{"compound": "gaseous Bi(SH)2", "system": "name: bis(sulfanyl)bismuth", "method": "ωB97M-V//ωB97X-D3(BJ)", "remark": "not checked against measurements", "vertical ionization potential [eV]": 7.71, "adiabatic ionization energy [eV]": 7.35, "electron affinity (vertical) [eV]": 1.69, "adiabatic electron affinity EA_ad [eV]": 2.02, "anion vertical detachment energy [eV]": 2.16}